r2SCAN gives MgAg2Au3 (space group Cmmm) an enthalpy of formation of -0.26 eV atom⁻¹.
r²SCAN+U predicts that Mn2FeCr3O8 (space group R-3m) has a D_calc of 4.91 g/cm³ and an E_compound − E_competing phases of 3 meV per atom.
HSE06 predicts that La6Sn3N2 (space group I4/mmm) has a net magnetization of 0.00 Bohr magnetons per atom.
r2SCAN predicts that Sc3ZrO (space group P4/mmm) has a volume of 18.9 A^3/atom.